First-principles data

gaseous RhCp(CO)(CNMe)⁻, doublet, anion of: carbonyl(cyclopentadienyl)(methyl isocyanide)rhodium by ωB97X-D3(BJ) -> Hirshfeld fragment spin population ρ_spin of the carbonyl ligand 0.01, Hirshfeld spin population on the methyl isocyanide ligand 0.57
gaseous HfF4(CO)⁻, doublet, anion of: carbonyltetrafluorohafnium by ωB97X-D3(BJ) -> Hirshfeld fragment spin population ρ_spin of the carbonyl ligand 0.71
gaseous CoCp(CO)(PH3)⁺, doublet, cation of: carbonyl(cyclopentadienyl)(phosphine)cobalt by ωB97X-D3(BJ) -> Hirshfeld fragment spin population ρ_spin of the carbonyl ligand 0.01, Hirshfeld spin population (N_α − N_β) of the phosphine moiety 0.01
gaseous CoCp(CO)(PH3)⁻, doublet, anion of: carbonyl(cyclopentadienyl)(phosphine)cobalt by ωB97X-D3(BJ) -> Hirshfeld fragment spin population ρ_spin of the carbonyl ligand -0.27, Hirshfeld spin population (N_α − N_β) of the phosphine moiety -0.03
gaseous MoCp(CO)(NO)⁺, doublet, cation of: carbonyl(cyclopentadienyl)(nitrosyl)molybdenum by ωB97X-D3(BJ) -> Hirshfeld fragment spin population ρ_spin of the carbonyl ligand 0.12, Hirshfeld spin population on the nitrosyl ligand -0.34